DFT results

amorphous SiO<sub>2</sub> with 4.1 × 10¹⁴ F atoms/cm², etch step (*O)2SiF2 + FNO(g) → (*O)SiF3 + *ONO (FNO breaking the Si-O back bond; once the site has reacted with 1 HF), Si center, neighbors before reaction F (1.56 Å), F (1.57 Å), O (1.60 Å) and O (1.60 Å), scission of the 1.60 Å bond, 1.45 nm² cell by r²SCAN+rVV10 (remark: one patch of a glass that a learned potential made; one site of one small amorphous model; the surface is metastable, as it has a lower form; charges from the smooth valence density) => net Bader charge on the atoms originating from the gas, with the products adsorbed -0.42 e
pristine tungsten (110) substrate, surface W atom (bonded to H and 10 W; level with the adsorbate-free surface's top heavy atom; one of 2 alike) beside the adsorbed product of the step B2H6 → H* + B2H5* (B2H6 dissociates at its B-H bond), surface concentration Γ = 0.88 nm⁻² by r²SCAN ΔSCF on r²SCAN+rVV10 geometries (remark: its lab check passed, but had no case like this; the product may have lower forms) => binding energy of the W 4f7/2 photoemission line (zero at the Fermi level, calibrated using one measured line) 31.19 eV, ΔBE(W 4f7/2) vs. the substrate peak -0.20 eV, W 4f7/2 core-level shift excluding final-state screening, relative to the same line of the substrate -0.06 eV, final-state component of the W 4f7/2 CLS (referenced to the substrate line) -0.14 eV
silicon (Si) (space group Fd-3m), Au_i at the undissociated 60° dislocation core, Burgers vector 1/2⟨110⟩, line along ⟨110⟩, glide plane (111), core structure: glide set, with a 5/7 ring and its core atoms paired along the line, one defect per 15.4 Å of line by r²SCAN => nearest-neighbor distance of Au at the dislocation core, charge state +1 2.37 angstrom, net atomic charge of Au at the dislocation core from Löwdin population analysis, charge state +1 0.58 e, distance r from the core center, most stable site, charge state +1 1.9 angstrom, excess Voronoi volume, in the undecorated dislocation core, of the lowest-energy site for defect charge +1 3.6 %
wurtzite GaN (space group P63mc), B on Ga's site next to B on Ga's site, charge +1, C1 symmetry, local vibrational mode: the 6th highest of 13 found about its light atoms by r²SCAN (remark: further local modes may be missing; may lie within the host's longitudinal optical band) => harmonic isotope shift for ¹¹B → ¹⁰B at both B atoms of the defect 20.4 1/cm
WF<sub>6</sub> adsorbed on fluorinated bixbyite Y<sub>2</sub>O<sub>3</sub>(111) with 9.3 F per nm², intact molecule, surface coverage 0.52 nm^-2 by rev-vdW-DF2//r²SCAN+rVV10 (remark: not checked against measurements; one of several forms of this termination) => adsorption energy, defined as E(adsorbate/surface) − E(surface) − E(free adsorbate) -1.83 eV
reaction AlCl3* → AlCl2* + Cl* on Al-terminated γ-TiAl(110) precovered with 17.5 Al per nm², lateral cell area: 1.37 nm² by harmonic transition-state theory on optB88-vdW//rev-vdW-DF2 (remark: the same calculation in rev-vdW-DF2 missed its lab check on clean surfaces' barriers; may be too fast, as any rise to the separated fragments isn't counted) => log10 k<sub>f</sub>(200 °C) in s⁻¹ 9.9, log10 k<sub>f</sub>(300 °C) in s⁻¹ 10.4, log10 k<sub>f</sub>(400 °C) in s⁻¹ 10.8, log10 of the reaction probability per gas-surface collision at 300 °C 0.0
ZrO<sub>2</sub>(001) (monoclinic phase), hydroxylated with 7.5 bridging OH/nm², etch step HCl(g) → Cl (on 1 Zr) + H (on 1 O) (HCl splitting its H-Cl bond, starting over Zr and O), 1.07 nm² slab model by r²SCAN+rVV10 => ΔZPE_rxn (separated reactants → product) 0.14 eV
Si vacancy near the Al<sub>2</sub>O<sub>3</sub>/4H-SiC(0001) interface, Al<sub>2</sub>O<sub>3</sub> on Si-face 4H-SiC(0001), interface 1, 5.9 Å deep in the 4H-SiC, site with 4 C neighbours by HSE (remark: one site in one model; this method missed its lab check) => Fermi contact term of the C-13 hyperfine interaction on the highest-spin-density atom, charge state -2 60.7 MHz
RhAl (space group Pm-3m), Bi on Al's site, rich limits set by the pure elements or spontaneous vacancies, ignoring other compounds by RPBE on r²SCAN geometries (remark: not checked against measurements) => defect formation energy of dissolved Bi, Rh-rich chemical potentials, bulk Bi reference 2.93 eV, defect formation energy of dissolved Bi, Al-rich chemical potentials, bulk Bi reference 4.51 eV
fluorine-doped Zn<sub>2</sub>SnO<sub>4</sub> (P<sub>4122</sub>) (F on 1.56% of O sites, 7.7 × 10²⁰ F atoms per cm³), periodic array of neutral dopants, site beside 3 Zn and 1 Sn, at the undoped r2SCAN lattice, site symmetry 1, no SOC by TASK on r²SCAN geometries (remark: not checked against measurements; another form is close in energy, and other methods may prefer it) => rigid-band E<sub>F</sub> − E<sub>CBM</sub> of the pure host at equal electron concentration 0.888 eV, density of states at E<sub>F</sub> with the host bands unperturbed and E<sub>F</sub> shifted to give the same electron concentration 1.6e+21 per eV per cm³
the reaction Si2H6* → SiH3SiH2* + H* on Ni/Si-terminated NiSi(010) (axes b < a < c) by RPBE//rev-vdW-DF2 (remark: further bonds break past the saddle) => transition-state energy referenced to the vapour-phase reactant -0.28 eV
amorphous indium gallium oxide with an atomic In:Ga ratio of 3:1, Ga atom (with a share of the trapped electrons; neighbours O at 1.85, 1.88 and 1.95 Å; nearest metal In at 2.96 Å; 3.04 Å from the defect) at interstitial H (charge -1; as a hydroxyl; nearest metals Ga at 2.3 Å, In at 2.6 Å, In at 2.8 Å, Ga at 3.0 Å and In at 3.3 Å) by LAK ΔSCF on r²SCAN geometries (remark: not checked against measurements; a learned potential made the glass; the structure isn't a minimum in HSE06; it may ionize in a larger cell; metals trap two of the electrons, and in HSE06 such forms are almost never as stable as charge +1; includes a lasting rearrangement of the glass; without the cell's charged background, about 0.2 eV higher per unit of positive charge) => E<sub>B</sub>(Ga 2p) − ⟨E<sub>B</sub>(Ga 2p, defect-free film)⟩ -0.93 eV
H-terminated Ge(100)-(2×1) (one H per dimer atom), band of the rock of CH3 bonded to C (mixed with the rock of CH2 bonded to C and N; the 2nd highest in wavenumber of 3 such; one mode per cell) at the reacting site after the step Ge-H* + Hf(NEtMe)4 → Ge-Hf(NEtMe)3* + HNEtMe, A<sub>cell</sub> = 1.3 nm² by GGA-PBEsol (remark: the product may have lower forms) => harmonic vibrational frequency 762 1/cm
reactant complex (RC) for Ti(CH3)Cl3 + (CH3)2NNH2 → Ti(CH3N(CH3)NH)(CH3)Cl2 + HCl (protolysis, gas phase), S = 0 by ωB97M-V//ωB97X-D3(BJ) (remark: not checked against measurements) => relative enthalpy ΔH at 298 K (isolated reactants taken as zero) -64.9 kJ mol⁻¹
clean Si(001)-2×1, neutral S atom on Si's site, 2.36 nm² cell by RPBE//r²SCAN+rVV10 (remark: r2SCAN+rVV10 missed its lab check; the reference's carrier lies at the surface, so it depends on that one's depth) => ΔE<sub>seg</sub> (L9 → L1, surface layer), <0 favourable -2.94 eV, energy change on moving the atom from the ninth to the second layer -1.04 eV
aqueous cleavage of the Ge-Ge bond of Ge(OGeH3)3-GeH3 (a cluster model of germanium under its native oxide) by F⁻, 3 added explicit waters, c(etchant) = 1 mol/L, along the associative path by B3LYP-D4/C-PCM (remark: this method missed its lab check; rough, as its top isn't a saddle; ωB97M-V's barriers for Ge and SiGe are far above those from measured etch rates) => ΔG at 25 °C from the lower to the upper of the two points defining the ωB97M-V barrier 155.8 kJ mol⁻¹
amorphous In-Ga-Zn oxide (In:Ga:Zn = 2:1:2), O atom (bonded to 1 In and 3 Zn at 1.97 to 2.14 Å), defect-free, quenched sample 6 by r²SCAN with semicore states (remark: such values missed their lab check; a learned potential made the glass; the sign means little, as η is near 1) => ¹⁷O C_Q 1.72 MHz
amorphous Ga-Zn oxide (Ga:Zn = 5:1), O atom (bonded to 2 Ga and 1 Zn; 3.18 Å from the defect) at an O vacancy (charge 0; the missing O was bonded to 2 Ga and 1 Zn; nearest metals Zn at 1.6 Å, Ga at 1.7 Å, Ga at 1.7 Å, Ga at 3.2 Å and Ga at 3.7 Å) by r²SCAN (remark: not checked against measurements; a learned potential made the glass; with the core hole its sign may differ) => initial-state contribution to the O 1s binding energy shift from the average over O atoms in the defect-free film 0.01 eV, O 1s BE shift (initial state only, same atom, defective minus pristine) -0.03 eV
wurtzite aluminum nitride (space group P6<sub>3</sub>mc), Zr-Ga pair (Zr<sub>Al</sub>–Ga<sub>Al</sub>), charge 0, spin 1/2, about Cs symmetry, nucleus: Al with 4 N at 1.85 to 1.90 Å, 3.25 Å from the atom with the most spin, mean of 2 alike by PBEsol on HSE06 geometries (remark: the isotropic part lacks core polarization) => isotropic ²⁷Al HFCC 6.98 MHz, b(²⁷Al) = (A<sub>∥</sub> − A<sub>iso</sub>)/2 0.79 MHz
the reaction HI* → H* + I* on Mo(110) precovered with 2.3 acac per nm², 1.75 nm² cell, acac: acetylacetonate by r²SCAN+rVV10//rev-vdW-DF2 (remark: not checked against measurements; the layer rearranges into a higher form than its reference, and a lower one may exist; the layer has a lower arrangement that the search missed) => ΔE of reaction with adsorbates at infinite separation -3.04 eV
interstitial O near the interface of Al2O3 on cation-terminated In0.5Ga0.5As(001), 0.7 Å into the In0.5Ga0.5As from interface 2, the lower cation-terminated (001) face of In0.5Ga0.5As against Al2O3, bonded to 1 Al + 1 Ga + 1 In at charge 0, bonded to 1 Al + 1 Ga at charge -2, Fermi level at the VBM of In0.5Ga0.5As, against O2 molecules by r²SCAN (remark: one site in one model; the defect moves or rebonds away from this site; not converged with the cell's size; not checked against measurements) => ΔH<sub>f</sub> (q = -2) -0.43 eV
amorphous phase of In-Ga-Zn-O with 3:1:1 cation stoichiometry, O atom (bonded to 2 In and 1 Zn; 3.18 Å from the defect) at interstitial H (charge +1; as a hydroxyl; nearest metals In at 2.6 Å, In at 2.6 Å, In at 2.6 Å, Ga at 2.7 Å and In at 2.8 Å) by r²SCAN (remark: not checked against measurements; a learned potential made the glass; includes a lasting rearrangement of the glass; without the cell's charged background, about 0.2 eV higher per unit of positive charge; with the core hole its sign may differ) => initial-state contribution to the O 1s binding energy shift from the average over O atoms in the defect-free film 0.20 eV, O 1s BE shift (initial state only, same atom, defective minus pristine) 0.54 eV
Zn4SeS3 (space group P-43m), interstitial Ni, an ordered alloy by HSE (remark: a lower state may be missing; this method missed its lab check on levels) => E<sub>ZPL</sub> (hole capture, initial charge 0) 2.15 eV, reorganization energy for hole capture by the q = 0 defect 0.50 eV, mean phonon energy of the q → q + 1 hole-capture transition with q = 0 23 meV, lower bound on the Huang–Rhys factor S for hole capture in charge state 0 21.8, classical barrier height E<sub>b</sub> for nonradiative h⁺ capture at q = 0 1.34 eV, luminescence band maximum for radiative capture of a hole by the defect with charge 0 1.65 eV
hafnium oxide (HfO<sub>2</sub>) (space group Pca2<sub>1</sub>), Si-C pair (Si<sub>Hf</sub>–C<sub>O</sub>), charge +4, at a 4-fold site of O, C1 symmetry, local vibrational mode: the 3rd highest of 5 by RPBE at r²SCAN's lattice (remark: its lab check passed, but had no case like this) => harmonic frequency 888 1/cm
pre-reaction complex of the gas-phase protolysis In(CH<sub>3</sub>)<sub>2</sub>(NH<sub>2</sub>) + NH<sub>3</sub> → In(CH<sub>3</sub>)(NH<sub>2</sub>)<sub>2</sub> + CH<sub>4</sub>, multiplicity = 1 by PW6B95-D3(BJ)//ωB97X-D3(BJ) (remark: not checked against measurements) => relative enthalpy ΔH at 298 K (isolated reactants taken as zero) -55.8 kJ mol⁻¹
the reaction SiH3Cl* → SiH2Cl* + H* on Si-terminated NbSi2(10-12) precovered with 3.9 N(CH3)2 per nm², 1.53 nm² cell by harmonic transition-state theory on optB88-vdW//rev-vdW-DF2 (remark: the same calculation in rev-vdW-DF2 missed its lab check on clean surfaces' barriers; an adsorbed state may be short-lived; the layer rearranges into a higher form than its reference, and a lower one may exist) => log10 k<sub>f</sub>(200 °C) in s⁻¹ 8.3, log10 k<sub>f</sub>(300 °C) in s⁻¹ 8.8, log10 k<sub>f</sub>(400 °C) in s⁻¹ 9.1
HfSiO4 (space group I41/amd), Ni on Hf's site, charge 0, spin 1, about C1 symmetry, nucleus: Hf with 8 O at 2.08 to 2.29 Å, 3.28 Å from the atom with the most spin by r²SCAN on HSE06 geometries => Voronoi spin population of the atom 0.000 electrons
Hf<sub>0.5</sub>Zr<sub>0.5</sub>O<sub>2</sub> (polar orthorhombic, No. 29) doped with Al on 6.25% of cation sites and H on 3.12% of anion sites, zero external stress, one special quasi-random Hf<sub>15</sub>Zr<sub>15</sub>Al<sub>2</sub>O<sub>62</sub>H<sub>2</sub> cell, domain-wall-free switching with interchange of the spacer and polar layers by r²SCAN+rVV10 (remark: the band's highest image may be no saddle) => V/N<sub>cation</sub> at the transition state 34.79 Å3, computed bandgap (at the transition state) 4.8 eV
pristine ruthenium (0001) substrate, C atom (bonded to 2 H, N and C; one of 8 alike) of intact adsorbed Hf(NEt2)4, surface concentration Γ = 0.63 nm⁻² by r²SCAN ΔSCF on r²SCAN+rVV10 geometries (remark: not checked against measurements) => core-level C 1s binding-energy shift (relative to C bonded to 2 H, N and C in gaseous Hf(NEt2)4, a mean over 8 such atoms, after adding the adsorbate-free surface's work function) -0.05 eV, initial-state part of the C 1s shift (relative to C bonded to 2 H, N and C in gaseous Hf(NEt2)4, a mean over 8 such atoms, after adding the adsorbate-free surface's work function) 2.03 eV, final-state (screening) part of the C 1s shift (relative to C bonded to 2 H, N and C in gaseous Hf(NEt2)4, a mean over 8 such atoms, after adding the adsorbate-free surface's work function) -2.08 eV
the gas-phase ligand exchange Rh(CH2CHCH2)(CO)2 + GeH4 → RhH(CO)2 + GeH3CH2CHCH2 by transition-state theory with Eckart tunneling on PBE0-D3(BJ)//ωB97X-D3(BJ) (remark: not checked against measurements) => log10 of the high-pressure-limit rate constant (cm³ molecule⁻¹ s⁻¹) at 100 °C -24.2, log10 of the high-pressure-limit rate constant (cm³ molecule⁻¹ s⁻¹) at 200 °C -20.9, log10 of the high-pressure-limit rate constant (cm³ molecule⁻¹ s⁻¹) at 300 °C -19.5, log10 of the high-pressure-limit rate constant (cm³ molecule⁻¹ s⁻¹) at 400 °C -18.6
β-Ga<sub>2</sub>O<sub>3</sub> (010) surface without adsorbates, C atom (bonded to 3 H and C) of intact adsorbed EtOH, surface concentration Γ = 0.73 nm⁻² by r²SCAN ΔSCF on r²SCAN+rVV10 geometries (remark: not checked against measurements; the surface is metastable, as it has a lower form) => ΔE<sub>B</sub>(C 1s) vs. CH3CH2OH(g) (C atom bonded to 3 H atoms and to C) 0.12 eV, initial-state part of the C 1s shift (relative to C bonded to 3 H and C in gaseous EtOH) 1.41 eV, final-state (screening) part of the C 1s shift (relative to C bonded to 3 H and C in gaseous EtOH) -1.29 eV
planar-constrained hexagonal h-GaN with 16.7% of the cations replaced by Zn and 16.7% by Ti, on a wurtzite-phase (0001) template at 0% epitaxial strain, single quasirandom Ga<sub>32</sub>Zn<sub>8</sub>Ti<sub>8</sub>N<sub>48</sub> supercell by HSE06 on r²SCAN+rVV10 geometries (remark: not checked against measurements) => valence-band maximum (VBM) position vs. that of the WZ film, with energies lined up at the anions 0.16 eV, energy of the lowest unoccupied state measured from the wurtzite film's, with the anions as the common reference -0.01 eV